{"formula": "Al2B2PN3", "sg": "P-6m2", "xc": "DFT (LDA)", "remark": "doubtful: it includes the strain energy of another functional's geometry", "mixing energy relative to AlBN2 and AlBP2 in the P-6m2 structure [meV atom⁻¹]": 1115}